Calculated properties

GeS2 (I-42d, #122), bismuth-for-sulfur substitution, 1 in every 20 substituted
functional: r2SCAN+D3(BJ)
net spin magnetic moment per cell: 1 μ_B
maximum atom-resolved spin moment: 0.352 μ_B

CoLi6O4 (P42/nmc, #137), manganese-for-lithium substitution (site 2 of 2), 8.33% Mn-doped
functional: TASK
net spin magnetic moment per cell: 10 μ_B
maximum atom-resolved spin moment: 4.252 μ_B

(100) HfS4Sr2 surface (Pbam, #55), 18.2 Å thick film
functional: r2SCAN+SOC
remark: doubtful: it includes the strain energy of another functional's geometry
surface energy σ: 0.9 J/m²

Al3B5P5As3 (P3m1), Se substituting for P (site 1 of 5), 1 in 15
functional: DFT (LDA)
remark: doubtful: it includes the strain energy of another functional's geometry
energy of substitution: 1.3 eV

F6Rb2Zr (P-3m1, #164), chlorine-for-fluorine substitution, 1 in every 18 substituted
functional: r2SCAN+rVV10
remark: doubtful: it includes the strain energy of another functional's geometry
energy of substitution: 2.4 eV

TiSiGe (Fdd2), (010) surface, 6.5 Å film
functional: WC
WF: 3.8 eV

AlCa2Sr (P4/mmm, #123)
functional: DFT-PBEsol
theoretical band gap Eg: 0.0 eV

(001) CsI5Tl4 surface (Immm, #71), 12.5 Å thick film
functional: DFT-PBEsol
electron affinity: 2.7 eV

C4Ti2VW (P-1, #2), molybdenum-for-tungsten substitution, 1 in every 4 substituted
functional: DFT-PBEsol
density of states within about 0.4 eV of the Fermi energy: 0.373 states/eV per atom

(010) CaIn4MgNi2 surface (Amm2, #38), 8.4 Å thick film
functional: DFT-r2SCAN
WF: 3.9 eV

NiScTi (P-62m, #189)
functional: DFT-HSE06
remark: doubtful: it includes the strain energy of another functional's geometry
formation energy from the elements: -0.3 eV per atom

(0001) Ni2RhSc4 surface (R-3m, #166), 7.2 Å thick film
functional: DFT-HSE06
remark: doubtful: it includes the strain energy of another functional's geometry
surface energy σ: 1.0 J/m²

Cu3La2MgZn4 (P-4m2, #115), neutral copper-on-magnesium antisite, 40-atom simulation cell, with respect to the elemental phases
functional: DFT-PBEsol
E_form: 0.2 eV

Cl3CuRb (I4/mmm, #139)
functional: DFT-r2SCAN
theoretical E_gap (HOMO-LUMO): 0.000 eV

MoRh2Al (P4/mmm), (110) surface, 7.9 Å film
functional: DFT-r2SCAN
WF: 4.7 eV

GaO5SrTa (C2/c, #15)
functional: mBJ
electron effective mass: 1.01 m0

Ta2Ni9Al (P4/mmm)
functional: DFT-PBEsol
density of states within about 0.4 eV of the Fermi energy: 0.833 states/eV per atom

(110) GeLaNi2Sb surface (P4/nmm, #129), 4.3 Å thick film
functional: PBEsol+DMFT
theoretical band gap Eg: 0.0 eV

Ag2RaSe4Si (I222, #23)
functional: PET-MAD-S 1.6 (machine-learned potential)
remark: doubtful: it relaxed to a cell whose proportions differ from the given one's by over 8%
lowest optical phonon frequency at Γ (imaginary shown as negative): 35.18 1/cm

CsNa2H2F (Immm), (010) surface, 9.2 Å film
functional: DFT-HSE06
ionization potential (IP): 4.5 eV

Mg4PdPt2Zn (C2/m, #12)
functional: DFT-r2SCAN
density of states within about 0.4 eV of the Fermi energy: 0.319 states/eV per atom

Sr2SbBr (I41/amd), (101) surface, 17.5 Å film
functional: DFT-r2SCAN
surface energy σ: 0.4 J/m²

Al3Ga8 (C2/m, #12)
functional: r2SCAN+SOC
density of states within about 0.4 eV of the Fermi energy: 0.349 states/eV per atom

Co3Ni3RuZn (Fmm2, #42)
functional: DFT-PBEsol
formation energy from the elements: 0.0 eV per atom